Calculated properties

- near-interface H interstitial in nitrided SiO2/4H-SiC on the polar faces, 4.9 Å into the 4H-SiC from interface 1, the Si face, (0001), of 4H-SiC against nitrided SiO2, bonded to 1 C + 1 Si at charge +1, bonded to 4 Si at charge -1: HSE (remark: one site in one model) spin-only total magnetic moment of the supercell, charge state 0 1 μB, net atomic charge on the H atom from IAO population analysis, charge state 0 0.01 e, largest Hirshfeld atomic magnetic moment, on H, in charge state 0 0.27 μB
- O-deficient site (V_O) with added N close to the a-SiO2/a-InGaZnO4 interface, 0.7 Å into the amorphous InGaZnO4 from interface 2: HSE (remark: one site in one model) spin-only total magnetic moment of the supercell, charge state -1 0.00 μB, nearest-neighbor distance of the N atom, to Si, charge state -1 1.66 Å, net atomic charge on the N atom from IAO population analysis, charge state -1 -1.29 e